DFT results

crystal & symmetry & theory & mean N-site bond distance (CN = 4) [Å] \\
\hline
Al3 As3 Ga2 N2 & Cm & PBE & 2.021 \\